Simulation summary

With HSEsol, we obtain for Rh substituting for Ir in LaIr2B2N (I4/mmm) (1 in 10) a density of states N(E) averaged over approximately E_F ± 0.4 eV of 0.114 states/eV per atom.
Calculations on In₅AlN₃As₃ (Cm, no. 8) with PBEsol yield a density of states N(E) averaged over approximately E_F ± 0.4 eV of 0.068 states/eV per atom.
Calculations on Ir substituting for Fe in Ba2RuFeO6 (Fm-3m) (1 in 4) with v2-sregTM (remark: not the ground state) yield a density of states N(E) averaged over approximately E_F ± 0.4 eV of 0.320 states/eV per atom, a spin polarization P close to the Fermi level of 36.44 %, a total magnetic moment per cell of 25.07 Bohr magnetons and a largest single-site spin moment (m_max) of 3.789 Bohr magnetons.
Calculations on CoNi₅Zn₆ (Cmmm, no. 65) with PBEsol (remark: doubtful: it relaxed to a cell whose proportions differ from the given one's by over 8%) yield a density of states N(E) averaged over approximately E_F ± 0.4 eV of 0.477 states/eV per atom.
With TASK, we obtain for Ag₄Al₇ (P1, no. 1) a density of states N(E) averaged over approximately E_F ± 0.4 eV of 0.277 states/eV per atom.
Calculations on neutral antisite Mo on the Ta sublattice (site 2 of 3) in Hf₂Ta₃Mo₃C₈ (P1, no. 1) (calculated in a cell of 32 atoms) with r2SCAN+D3(BJ)-ATM (remark: doubtful: the cells may differ in a second way, such as a distortion that only some of them made, so their differences needn't come from the stated change) yield a density of states N(E) averaged over approximately E_F ± 0.4 eV of 0.285 states/eV per atom.
Calculations on an In atom occupying a Si lattice site (next to 6 Pd and 3 Sc) in ScHfPd₄Si₂ (Amm2, no. 38) (1/8 substitution) with r2SCAN yield a density of states N(E) averaged over approximately E_F ± 0.4 eV of 0.431 states/eV per atom.
Calculations on Al substituting for Sn (site 1 of 4) in SrY2Sn9 (P4/mmm) (1 in 18) with r2SCAN+SOC yield a density of states N(E) averaged over approximately E_F ± 0.4 eV of 0.439 states/eV per atom.
Calculations on a Re atom occupying a Pt lattice site in delafossite PtCoO₂ (1/7 substitution) with r2SCAN yield a density of states N(E) averaged over approximately E_F ± 0.4 eV of 0.240 states/eV per atom, a spin polarization P close to the Fermi level of -6.60 % and a total magnetic moment per cell of 2.26 Bohr magnetons.
Calculations on a Zr atom occupying an Y lattice site in YCo₂Ga₂ (Cmme, no. 67) (1/6 substitution) with vdW-DF-cx yield a density of states N(E) averaged over approximately E_F ± 0.4 eV of 0.758 states/eV per atom.
Calculations on a neutral Ge vacancy (site 1 of 3) in La₂Cu₃PtGe₄ (P4̄m2, no. 115) (calculated in a cell of 30 atoms) with SG4 yield a density of states N(E) averaged over approximately E_F ± 0.4 eV of 0.465 states/eV per atom.
Calculations on a neutral Pd vacancy (10-fold site) in pašavaite (Pd₃Pb₂Te₂) (calculated in a cell of 28 atoms) with PBEsol yield a density of states N(E) averaged over approximately E_F ± 0.4 eV of 0.339 states/eV per atom.